Calculated properties

Formula; Symmetry; Method; Remark; Result
BaPt2Bi2; I4/mmm; DFT-PBEsol; -; "crystallographic density Dx 11.69 g/cm^3; density of states at the Fermi level 0.45 per eV per atom"
KLiF2; I-42d; DFT-r2SCAN; -; "crystallographic density Dx 2.53 g/cm^3; energy relative to competing phases 53 meV per atom; cohesive energy per atom 4.04 eV per atom"
Pt2Cu2Zn; I4/mmm; DFT-r2SCAN; -; total magnetic moment per atom 0.00 Bohr magnetons per atom
Cs2PbI2F2; I4/mmm; r2SCAN+rVV10; -; total magnetic moment per atom 0.00 Bohr magnetons per atom
Cs2AgScCl6; Fm-3m; r2SCAN+rVV10; -; "highest zone-centre vibrational wavenumber excluding the longitudinal-optical (LO) shift 306 cm^-1; dominant Raman peak position (120–400 cm⁻¹ window) 306 cm^-1; Raman efficiency of the most intense line between 120 and 400 cm⁻¹ 233.5 10⁻⁹ per cm and steradian; combined scattering efficiency of all Raman peaks from 120 to 400 cm⁻¹ (longitudinal optical phonons omitted) 316.3 10⁻⁹ per cm and steradian; area of the strongest Raman peak at 120–400 cm⁻¹ normalized to the total area above 50 cm⁻¹ (LO phonons omitted) 72 %"
Li2Pt3Be; P-3m1; DFT-r2SCAN; -; r2SCAN resistivity of a square wire of width 8 nm at room temperature 9.5 uOhm cm
K2C2O4; Cmmm; DFT-r2SCAN; without LO-TO splitting; highest phonon wavenumber at q = 0 (without LO–TO splitting) 1643 cm^-1
Li3Rh; P-3m1; r2SCAN+D4; -; "product of bulk resistivity and mean free path along the least favourable axis 26.0 10⁻¹⁶ Ω m²; ratio of the highest to the intermediate plasma energy ħω_p 1.9"